| Compound | Space group | Method | Mixing enthalpy with respect to I$\bar{4}$2m BeCu$_{2}$GeSe$_{4}$ and I$\bar{4}$2m BeAg$_{2}$GeSe$_{4}$ [meV per atom] |
|---|---|---|---|
| BeCuAgGeSe$_{4}$ | I$\bar{4}$, #82 | r2SCAN+rVV10 | 15.58 |